At the r2SCAN level, Cs2KPa2O7 (space group I4/mmm, tetragonal) shows an unscreened plasma energy of the conduction electrons of 1.45 eV, a minimum principal-axis bare plasma energy ħω_p,min of 0.62 eV, a ħω of the lowest plasmon of 0.98 eV, an energy width of the transparent range above the plasmon of 3.36 eV, a fraction of incident sunlight absorbed by an opaque specimen of 85 % and a luminous transmittance of a 10 nm thick film of 92 %.
At the r2SCAN level, Sr2CaAg4Zn3 (space group P-4m2) shows a hyperbolic window width of 0.00 eV and an average interband contribution to Im(ε) in the 800–2500 nm range of 43.